First-principles data

fcc Al(111) under a thin melt-quenched Al2O3 layer, layer of 50 atoms per nm², mean of 2 samples, 111 Å² surface cell; r2SCAN (remark: a learned potential made the layer); avg. Al-Al bond length (added atom to substrate): 2.67 Å; mean Al-O nearest-neighbour distance for bonds between added atoms and the substrate: 1.84 Å
L12 Al3Zr(111) under a thin melt-quenched Al2O3 layer, film areal density 52×10¹⁴ cm⁻², averaged over 2 structural models, A = 116 Å²; r2SCAN (remark: a learned potential made the layer); avg. Al-Al bond length (added atom to substrate): 2.82 Å; mean Al-O nearest-neighbour distance for bonds between added atoms and the substrate: 1.93 Å; mean Zr-Al nearest-neighbour distance for bonds between added atoms and the substrate: 2.95 Å; mean Zr-O nearest-neighbour distance for bonds between added atoms and the substrate: 2.35 Å